DFT results

Compound, Symmetry, Case, Theory, Remark, Substitution energy [eV]
AlGaS2Te, "Imm2, orthorhombic", "Bi(Te) defect (next to 2 Ga), on 1 of 6 sublattice sites", DFT-PBE, doubtful: it includes the strain energy of another functional's geometry, 1.11